Simulation summary

| Compound | Space group | Case | Theory | Remark | Result |
|---|---|---|---|---|---|
| HfZrO4 | Cmmm | B on Zr's site | r2SCAN meta-GGA | - | Bader charge on B for defect charge state q = +3 2.42 e; Bader charge on B for defect charge state q = -1 2.42 e |
| gas-phase elimination of atomic chlorine from InClBr⁺ yielding InBr⁺ | - | - | ωB97M-V//ωB97X-D3(BJ) | not checked against measurements | ΔE_diss(0 K) 3.21 eV |
| fluorinated β-Ga2O3(010) with 11.6×10¹⁴ F/cm² | - | ligand transfer F* + Al(CH3)3 → CH3* + AlF(CH3)2, which hands CH3 to a top Ga atom (originally bonded to 3 F and 2 O; already with 1 CH3 in place of as many F), 1.37 nm² cell | rev-vdW-DF2//r2SCAN+rVV10 | not checked against measurements; the surface is metastable, as it has a lower form | net reaction energy including product desorption, relative to the separated reactants 0.21 eV; energy change of reaction at infinite separation of reactants and products, using the lowest-energy form of the surface found 0.03 eV |
| amorphous Al2O3 with 7.2 OH per nm² | - | reaction CHO2* + H* → H2 + CO2* at a full inhibitor layer of HCOOH (bound by HCOOH + OH* → CHO2* + H2O; 4.5 per nm²), 1.11 nm² cell | transition-state theory on HSE06-D3(BJ)//r2SCAN+rVV10 | r2SCAN+rVV10 missed its lab check on layers' densities and losses; one patch of a glass that a learned potential made; the initial surface has a lower form; the slab has a lower form; with estimated vibrations | log10 of the first-order rate constant of the forward reaction in s⁻¹ at 250 °C -6.2 |
| the reactant complex of the gas-phase reaction Si(CH3)3(N(CH3)2) + B(OH)(OSiH3)2 → Si(CH3)3(OB(OSiH3)2) + HN(CH3)2 | - | singlet; second reactant: a molecular model of boron's hydroxyl; surface modeled: silica | ωB97X-D3(BJ) | - | r_Si–N (bond cleaved in the reaction) 1.76 angstrom; Mayer bond order of the Si–N bond broken in the reaction 0.94; r_H–O (bond cleaved in the reaction) 1.00 angstrom; Mayer bond order of the H–O bond broken in the reaction 0.85; Si–O distance (bond formed in the reaction) 3.62 angstrom; Mayer bond order of the Si–O bond formed in the reaction 0.00 |
| C | Fd-3m | Si on C's site next to interstitial H, charge -1, C3v symmetry, local vibrational mode: the highest of 2, mainly a stretch of Si-H | HSE06 at r2SCAN's lattice | - | harmonic wavenumber ν̃ 2800 cm^-1 |
| an intermediate of the gas-phase addition WOF4 + BH3 → WH(BH2O)F4 | - | singlet, with both the old and the new bonds | r2SCAN-D4//ωB97X-D3(BJ) | not checked against measurements | enthalpy minus the summed enthalpies of the isolated reactants, all at 298 K -58.8 kJ/mol |
| diamond cubic Si | Fd-3m | Pt on Si's site, in its lowest form at each charge | HSE06 hybrid DFT | the spin is unsure | lowest of the three principal elastic dipole components, charge -1, Fermi level pinned to the VBM (positive = lattice dilation) -8.2 eV; intermediate principal value of the force dipole tensor (elastic dipole, positive for dilation of the crystal) in the -1 charge state, E_F at the valence band top -2.1 eV; largest elastic dipole eigenvalue at charge -1, Fermi energy at the valence-band maximum (positive if the lattice expands) 6.9 eV |
| BHF* → BF* + H* on Mo(110) | - | - | rev-vdW-DF2 | this method missed its lab check | activation barrier relative to the adsorbed reactant 0.06 eV |
| dissociative electron attachment to gas-phase SiHCl3 yielding SiHCl2⁻ + Cl | - | - | r2SCAN-D4//ωB97X-D3(BJ) | not checked against measurements | thermodynamic energy threshold E_thr at 0 K 2.47 eV |
| amorphous ternary oxide containing gallium and zinc in a mole ratio of 5 to 1 | - | O atom (bonded to 2 Ga and 2 Zn; 3.64 Å from the defect) at an O vacancy (charge +2; the missing O was bonded to 2 Ga and 2 Zn; nearest metals Ga at 2.2 Å, Ga at 2.4 Å, Zn at 2.5 Å, Zn at 2.7 Å and Ga at 3.0 Å) | r2SCAN meta-GGA | such values missed their lab check; a learned potential made the glass; includes a lasting rearrangement of the glass | ¹⁷O NMR quadrupolar coupling parameter C_Q 3.68 MHz; η_Q 0.07 |
| hydroxylated h-La2O3(0001) (rearranged, surface OH) after OH → Br substitution at 5.0 nm⁻² | - | reaction OH(surface) + HBr(g) → Br(surface) + H2O(g), 1.20 nm² cell | r2SCAN+rVV10 | not checked against measurements; a rebuilt layer, which a real surface needn't reach | mean reaction energy between zero coverage and this coverage -0.93 eV; coverage-averaged reaction energy, 2.5 nm⁻² → this coverage -0.61 eV |
| the gas-phase ion-pair formation e⁻ + AgBr → Ag⁺ + Br⁻ + e⁻ | - | - | B2GP-PLYP-D3(BJ)//ωB97X-D3(BJ) | not checked against measurements | thermodynamic energy threshold E_thr at 0 K 7.06 eV |
| an O vacancy near the interface of orthorhombic Hf0.5Zr0.5O2(100) on amorphous SiO2 | - | 1.8 Å into the orthorhombic Hf0.5Zr0.5O2 from interface 1, at a site bonded to 2 Hf + 1 Zr | TASK | one site in one model; the same calculation in HSE06 missed its lab check | ε(0/-2) − E_VBM (orthorhombic Hf0.5Zr0.5O2) 4.82 eV |
| monoclinic hafnium(IV) oxide | - | Ag interstitial defect (Ag_i), in the lowest form on its migration path | HSE06 hybrid DFT | a rival form or path lies close; the supercell may bias an open shell's anisotropy; not checked against measurements | lowest of the three principal elastic dipole components, charge +2, Fermi level pinned to the VBM (positive = lattice dilation) 7.1 eV; intermediate principal value of the force dipole tensor (elastic dipole, positive for dilation of the crystal) in the +2 charge state, E_F at the valence band top 18.0 eV; largest elastic dipole eigenvalue at charge +2, Fermi energy at the valence-band maximum (positive if the lattice expands) 20.6 eV |
| atomic O adsorbed on amorphous SiO2 with 4.1 F per nm² | - | coverage 0.69 per nm² | rev-vdW-DF2//r2SCAN+rVV10 | not checked against measurements; distant slab atoms move, so it may depend on the cell's size; one small patch, and a learned potential made the glass; the surface is metastable, as it has a lower form; a bond of the surface opens | ΔE_ads (negative means binding) -1.96 eV; adsorption energy referenced to half a gas-phase O2 molecule 1.12 eV |
| an adlayer of atomic F on Co(0001) | - | 0.85 nm² cell | optB88-vdW//rev-vdW-DF2 | not checked against measurements | average formation energy per adsorbed species at 15.3 per square nanometre, relative to F2 in the gas phase -2.95 eV; average formation energy per adsorbed species at 18.8 per square nanometre, relative to F2 in the gas phase -2.73 eV |
| amorphous mixed oxide of indium, gallium and zinc in the atomic proportions 1:3:2 | - | Ga atom (with a share of the trapped electrons; neighbours O at 1.89, 1.91, 2.04 and 2.10 Å; nearest metal Ga at 2.45 Å; 2.42 Å from the defect) at interstitial H (charge -1; as a hydroxyl; nearest metals Ga at 2.4 Å, Zn at 2.7 Å, Ga at 2.9 Å, In at 3.1 Å and In at 3.2 Å) | HSE06 ΔSCF on r2SCAN geometries | not checked against measurements; a learned potential made the glass; metals trap two of the electrons, and in HSE06 such forms are almost never as stable as charge +1; includes a lasting rearrangement of the glass; without the cell's charged background, about 0.2 eV higher per unit of positive charge | Ga 2p core-level binding energy shift relative to the Ga average in the defect-free film -0.39 eV |
| the reaction SiCl3CH3* → SiCl2CH3* + Cl* on Si-terminated Mo3Si(110) | - | - | harmonic transition-state theory on r2SCAN+rVV10//rev-vdW-DF2 | the same calculation in rev-vdW-DF2 missed its lab check on barriers | lg(k_fwd/s⁻¹) at 200 °C 7.4; lg(k_fwd/s⁻¹) at 300 °C 8.1; lg(k_fwd/s⁻¹) at 400 °C 8.7; log10(k_rev/s⁻¹) at 300 °C, per site at unit coverages 2.0; log10 γ at 300 °C, γ = reaction probability per gas-surface collision -3.9 |
| CoSi (cobalt monosilicide) | #198 | Co-site Ge (GeCo) | r2SCAN meta-GGA | - | relaxation volume in a 216-site supercell 8.2 Å3; shortest defect–Si distance 2.48 angstrom; Δr(Ge), displacement of the defect atom from the site centre 0.08 angstrom; Bader charge of the Ge defect atom 0.02 e |
| gaseous dichlorobis(cyclopentadienyl)titanium (TiCp2Cl2) | - | Ti atom (bonded to 2 Cl and 10 C), isolated molecule | r2SCAN ΔSCF on r2SCAN+rVV10 geometries | its calibration, in a metal, may not carry over; less sure for a transition metal in a compound | binding energy E_b of the titanium 2p3/2 level with respect to the vacuum level on a scale anchored to one measured peak 462.41 eV |
| amorphous ternary oxide containing indium and zinc in a mole ratio of 1 to 1 | - | Zn atom (neighbours O at 1.95, 1.98 and 2.12 Å; H at 1.63 Å; nearest metal In at 2.95 Å; 1.63 Å from the defect) at an O vacancy holding one H (charge +1; as H on metal; the missing O was bonded to 1 In and 3 Zn; nearest metals Zn at 1.9 Å, Zn at 2.0 Å, Zn at 2.1 Å, Zn at 2.7 Å and In at 3.0 Å) | HSE06 ΔSCF on r2SCAN geometries | not checked against measurements; a learned potential made the glass; includes a lasting rearrangement of the glass; without the cell's charged background, about 0.2 eV higher per unit of positive charge | Zn 2p core-level binding energy shift relative to the Zn average in the defect-free film 0.25 eV |
| gas-phase dissociative ionization e⁻ + Si(CH2tBu)(OMe)3 → Si(CH2tBu)(OMe)2⁺ + OCH3 + 2 e⁻ | - | - | B2GP-PLYP-D3(BJ)//ωB97X-D3(BJ) | not checked against measurements | thermodynamic energy threshold E_thr at 0 K 10.81 eV |
| gaseous InMe(OEt)⁻ | - | singlet, anion of: ethoxo(methyl)indium | ωB97X-D3(BJ) | - | Hirshfeld partial charge on indium -0.06 e; q_Hirshfeld(CH₃) -0.41 e; sum of Hirshfeld atomic charges over the ethoxo ligand -0.54 e |